At the r2SCANh level, Y2ScN3 [P-3m1] shows a theoretical minimum direct band gap of 1.61 eV, a theoretical Eg^SOC of 1.00 eV, a crystallographic density Dx of 5.43 g cm⁻³ and a signed distance to the hull of all other phases (positive above) of 53 meV/atom. According to r²SCAN, Be35CuSe36 [#8] has a mean atomic volume of 18.2 Å3/atom. According to r²SCAN, MoNb [#65] has a crystallographic density Dx of 9.41 g cm⁻³, a signed distance to the hull of all other phases (positive above) of 49 meV/atom, a cohesive energy per atom of 6.11 eV/atom and a N(EF) of 0.59 per eV per atom. According to r²SCAN, Cs2O3Sn2 [#62] has a compression modulus of 15 GPa. According to r²SCAN, CuGa6Pd2 [#164] has a compression modulus of 105 GPa. At the r2SCAN+rVV10 level, C2F2O3 [#19] shows a magnetic moment of 0.00 μ_B/atom. At the r2SCAN+rVV10 level, ScAgPo2 [P3m1] shows a formation energy per atom of -0.60 eV/atom. At the r2SCAN+rVV10 level, BaSn3S4 [Pm] shows a crystallographic density Dx of 4.89 g cm⁻³, a signed distance to the hull of all other phases (positive above) of 43 meV/atom and a cohesive energy per atom of 4.11 eV/atom. At the r2SCANh level, BGa35N36 [#156] shows a magnetic moment of 0.00 μ_B/atom. At the r2SCAN+rVV10 level, Ga2GeTe [#122] shows a CB to CB+1 separation ΔE at the CBM k-point of 0.53 eV, a smallest energy separation to the next band among states near the valence band maximum of 0.00 eV, a hole effective mass in the lightest direction of 0.29 m0, a highest hole effective mass in any crystal direction of 0.36 m0, an energy separation between the VBM and the opposite-spin valence band edge of 0.00 eV and an energy separation to the next band at the valence band maximum of 0.00 eV. According to RPBE, PSbZr2(10-10) surface [#194] has a ΔE_OH* (RPBE) of -1.037 eV. According to r2SCAN+U+rVV10, the (10-1) surface of Ca2TaMoO6 [P21/m] has a VBM depth below vacuum of 3.24 eV. According to an optimally tuned hybrid (PBE-based), Y2Mo4O15 [P21/c] has a short-range HFX fraction αSR (tuned) of 24.1 % and a position variance ⟨r²⟩ − ⟨r⟩² of the tuning Wannier function of 1.09 Å². According to r2SCAN+rVV10, BNaS2(10-11) surface [#167] (remark: about 0.6 eV less on a face of like energy) has a semilocal electron affinity χ = E_vac − EC of 3.29 eV and a semilocal ionization energy of 6.04 eV. At the r²SCAN level, Pd4SiZn [#62] shows a crystallographic density Dx of 10.12 g cm⁻³, a signed distance to the hull of all other phases (positive above) of 38 meV/atom, a cohesive energy per atom of 4.32 eV/atom and a N(EF) of 0.33 per eV per atom. According to r²SCAN, Mn2NZn(010) surface [#63] (remark: on (010), O next to Zn, H to Mn and Zn) has an activation barrier Ea for dissociative adsorption of H2O(g) calculated with the r2SCAN functional of 0.62 eV, a r²SCAN barrier height ΔE‡ for dissociating adsorbed H2O of 1.00 eV, a r2SCAN saddle-point energy for H2O dissociation of 0.621 eV and a r2SCAN dissociative adsorption energy of H2O (adjacent fragments) of -0.66 eV. At the r²SCAN level, CeCu2Si [#63] shows a magnetic moment of 0.00 μ_B/atom. At the RPBE level, the (103) surface of LiLaCuGe2 [I-4m2] shows an E_ads(N) from RPBE of -0.38 eV. According to r²SCAN, LiO15Ta6 [#26] has a magnetic moment of 0.00 μ_B/atom. According to r²SCAN, the (001) surface of Lu17Al6RuO36 [P1] (remark: may be polar) has a surface energy σ of 1.57 J m⁻². According to r2SCAN+rVV10, Ta2VSe2S4 [Cm] has a formation energy per atom of -1.09 eV/atom. At the HSE06 level, Al2Ca3HeO6 [#139] shows a theoretical minimum direct band gap of 6.38 eV. According to r²SCAN, BiO6Pr3(0001) surface [#148] (remark: 4f levels left out) has a VBM depth below vacuum of 3.89 eV. At the r²SCAN level, weberite-type La3O7Ta(101) surface shows a VBM depth below vacuum of 5.89 eV. At the the study of doping limits (r2SCAN+rVV10, against HSE06's band edges) level, O4SrTe [#60] shows an n-type dopability limit below the conduction-band minimum (CBM) of 0.02 eV and a p-type pinning level E_pin − E_VBM of 1.18 eV. According to r2SCAN+rVV10, As3SbTe6 [#11] has a formation energy per atom of -0.01 eV/atom. According to r2SCAN+rVV10, ZrSnO4 [Cmmm] has an average electron effective mass of 0.41 m0. According to r2SCAN+rVV10, Ag3BaZn2(10-10) surface [#191] has a WF of 2.67 eV. At the HSE06 (on a learned potential's structures, which DFT didn't relax again where its forces were small, with any size correction from that potential's own relaxations, and in HSE06's lattice) level, Bi2O2Se [I4/mmm] shows an Em(V_O) along the lowest-barrier path (HSE06) of 0.41 eV. According to r2SCAN+D4, Bi4SeS2 [R-3m] has a theoretical energy band gap of 0.00 eV. According to r2SCAN0, Mg7MnO32Sc16 [#215] has a crystallographic density Dx of 3.64 g cm⁻³ and a signed distance to the hull of all other phases (positive above) of 44 meV/atom. At the HSE06 level, F4K2OTe [#63] shows a theoretical energy band gap of 6.41 eV.